With LAK + Landauer transport, we obtain for Ti substituting for Ni at the Σ3 (112)[1-10] symmetric tilt grain boundary in CsCl-type NiAl (4.98 solute atoms per nm²) (remark: the same calculation in r2SCAN missed its lab check on pure metals' clean boundaries; may not be converged) a solute contribution to the specific grain boundary resistance of 1.09 fΩ m², a specific resistance of 1.40 fΩ m², a ⟨R⟩, average electron reflection probability of 59.4 % and a Landauer conductance divided by cross-sectional area of 0.4249 ×10¹⁵ S/m².
With PBEsol + Landauer transport, we obtain for N at the Σ5 (310)[001] symmetric tilt grain boundary in fcc Rh (interstitial solute, N/A = 4.38 nm⁻²) (remark: the same calculation in r2SCAN missed its lab check on pure metals' clean boundaries; may not be converged) a solute contribution to the specific grain boundary resistance of 0.088 fΩ m², a specific resistance of 0.631 fΩ m², a ⟨R⟩, average electron reflection probability of 59.7 % and a Landauer conductance divided by cross-sectional area of 0.9467 ×10¹⁵ S/m².
With PBEsol + Landauer transport, we obtain for Ta solute at the (10$\bar{1}$2)[1$\bar{2}$10] STGB in hcp Ru (substitutional (Ru replaced), solute loading 1.46 atoms per nm²) (remark: the same calculation in r2SCAN missed its lab check on pure metals' clean boundaries; may not be converged) a solute contribution to the specific grain boundary resistance of 0.006 fΩ m², a specific resistance of 0.550 fΩ m², a ⟨R⟩, average electron reflection probability of 48.8 % and a Landauer conductance divided by cross-sectional area of 0.8876 ×10¹⁵ S/m².
Calculations on the Ta-decorated Σ5 (310)[001] symmetric tilt grain boundary in bcc Mo (substitutional (Mo replaced), solute loading 1.27 atoms per nm²) with r²SCAN + Landauer transport (remark: this method missed its lab check on pure metals' clean boundaries; the solute hardly binds there; the solute's site lies off the boundary plane; may not be converged) yield a solute contribution to the specific grain boundary resistance of 0.030 fΩ m², a specific resistance of 0.698 fΩ m², a ⟨R⟩, average electron reflection probability of 46.1 % and a Landauer conductance divided by cross-sectional area of 0.6607 ×10¹⁵ S/m².
With LAK + Landauer transport, we obtain for chlorine substituted on the Al sublattice at the symmetric (112)[1$\bar{1}$0] tilt grain boundary in θ-CuAl$_{2}$ (solute coverage 1.21 atoms/nm²) (remark: the same calculation in r2SCAN missed its lab check on pure metals' clean boundaries; may include another fault beside the boundary; a lower structure may exist; may not be converged) a solute contribution to the specific grain boundary resistance of 0.231 fΩ m², a specific resistance of 0.844 fΩ m², a ⟨R⟩, average electron reflection probability of 45.1 % and a Landauer conductance divided by cross-sectional area of 0.5349 ×10¹⁵ S/m².
With r²SCAN + Landauer transport, we obtain for bcc W asymmetric Σ75 (3 $\bar{4}$ 0)/(2 $\bar{1}$1 10) GB, 52.2° misorientation, with interstitial C (MLIP stability rank 17/135 (rank 1 most stable), solute coverage 0.66 atoms/nm²) (remark: this method missed its lab check on pure metals' clean boundaries) a solute contribution to the specific grain boundary resistance of -0.005 fΩ m², a specific resistance of 1.62 fΩ m², a mean electron reflection probability for incidence from the (3 $\bar{4}$ 0) grain of 56.7 %, a mean electron reflection probability for incidence from the (2 $\bar{1}$1 10) grain of 57.1 % and a Landauer conductance divided by cross-sectional area of 0.3513 ×10¹⁵ S/m².
With PBEsol + Landauer transport, we obtain for Si at the Σ5 (210)[001] symmetric tilt grain boundary in fcc Cu (substitutional (Cu replaced), solute loading 3.5 atoms per nm²) (remark: the same calculation in r2SCAN missed its lab check on pure metals' clean boundaries; the solute changed the boundary's structure; may not be converged) a solute contribution to the specific grain boundary resistance of 0.211 fΩ m², a specific resistance of 0.350 fΩ m², a ⟨R⟩, average electron reflection probability of 28.9 % and a Landauer conductance divided by cross-sectional area of 0.8249 ×10¹⁵ S/m².
Calculations on interstitial H at the (112)[1-10] symmetric tilt grain boundary in C11b MoSi2 (solute coverage 1.22 atoms/nm²) with LAK + Landauer transport (remark: the same calculation in r2SCAN missed its lab check on pure metals' clean boundaries; may not be converged; sensitive to the cell, as the crystal has few channels) yield a solute contribution to the specific grain boundary resistance of -3.6 fΩ m², a specific resistance of 12.7 fΩ m², a ⟨R⟩, average electron reflection probability of 59.7 % and a Landauer conductance divided by cross-sectional area of 0.04688 ×10¹⁵ S/m².
Calculations on interstitial F at the (131) twin boundary in C54 TiSi2 (2.74 solute atoms per nm², with a the shortest axis and c the longest) with LAK + Landauer transport (remark: the same calculation in r2SCAN missed its lab check on pure metals' clean boundaries; may not be converged) yield a solute contribution to the specific grain boundary resistance of -0.010 fΩ m², a specific resistance of 1.90 fΩ m², a ⟨R⟩, average electron reflection probability of 54.4 % and a Landauer conductance divided by cross-sectional area of 0.2867 ×10¹⁵ S/m².
Calculations on Σ3 (112)[1$\bar{1}$0] symmetric tilt grain boundary of CsCl-structured RuAl with N in interstitial sites (solute coverage 2.29 atoms/nm²) with LAK + Landauer transport (remark: the same calculation in r2SCAN missed its lab check on pure metals' clean boundaries) yield a solute contribution to the specific grain boundary resistance of 0.295 fΩ m², a specific resistance of 0.993 fΩ m², a ⟨R⟩, average electron reflection probability of 57.5 % and a Landauer conductance divided by cross-sectional area of 0.5796 ×10¹⁵ S/m².
Calculations on B at the Σ5 (310)[001] symmetric tilt grain boundary in fcc Ir (interstitial, 1.07 solute atoms per nm²) with PBEsol + Landauer transport (remark: the same calculation in r2SCAN missed its lab check on pure metals' clean boundaries; may not be converged) yield a solute contribution to the specific grain boundary resistance of -0.002 fΩ m², a specific resistance of 0.782 fΩ m², a ⟨R⟩, average electron reflection probability of 61.7 % and a Landauer conductance divided by cross-sectional area of 0.7885 ×10¹⁵ S/m².